Calculated properties

Task: estimate the r2SCAN+rVV10 result for the band of the Ge-Cl stretch of Cl bonded to Ge (one mode per cell) at the reacting site before the step SiCl2(g) + Cl* → SiCl3* (at a surface Ge atom next to Si) on (2×1) phase of Cl-covered Si(001) (2.4 nm² surface cell) (remark: not checked against measurements; this method's intensities are noisy on Si and Ge, and weak ones by twofold or more).
Answer: absolute IR intensity A per cell (E-field perpendicular to the surface) 8.2 km/mol

Q: What does DFT (PBEsol) give for the band of the antisymmetric C-H stretch of CH3 bonded to Si (16 modes per cell) on α-cristobalite SiO2(101) with 4.9 Si-CH3 per nm² (1.6 nm² surface cell) (remark: not checked against measurements)?
A: The absolute IR intensity A per cell (E-field perpendicular to the surface) is 0.6 km/mol.